First-principles data

Formula & Space group & Case & Functional & Remark & Ionisation energy [eV] \\
\hline
Rb2VCl3F & Immm & (100) surface, 6.3 Å film & DFT-HSE06 & not the ground state & 3.85 \\
Ga$_{3}$AlSeTe$_{5}$ (010) & Cm & 4.1 Å thin film & DFT-r2SCAN & - & 5.70 \\
AgBS2 & - & (100) film, about 13 Å thick (on the ordered crystal's own axes), with O for the outermost S & DFT-r2SCAN & - & 5.81 \\
Y$_{2}$Se$_{2}$Te (010) & Immm & 8.4 Å thin film & DFT-r2SCAN & - & 5.49 \\
In3Ga3SSe5 & Cm & sheet, 1 layer & rVV10 & - & 5.98 \\
ZrSn$_{2}$PtSe$_{8}$ & C2 & freestanding sheet, 2L & BEEF-vdW & - & 6.13 \\
In$_{2}$Ga$_{2}$Se$_{3}$Te & - & neutral Se vacancy (site 3 of 3) in a sheet, periodic cell with 32 atoms & WC & doubtful & 5.49 \\
InGa$_{2}$Te$_{3}$ & - & neutral Te vacancy (site 2 of 6) in a sheet, periodic cell with 36 atoms & DFT-r2SCAN & doubtful & 5.29 \\